Calculated properties

PBE gives Mg₃Zn₅Te₈ in Pm (remark: doubtful: it includes the strain energy of another functional's geometry) an energy relative to the Pmm2 order with 54% unlike pairs of -3.422 meV/atom.